1. AgTa2O6 (P4/mmm): r²SCAN D(EF) 0.51 per eV per atom
2. TaMoGaC (tantalum molybdenum gallium carbide) (P-6m2): r²SCAN D(EF) 0.38 per eV per atom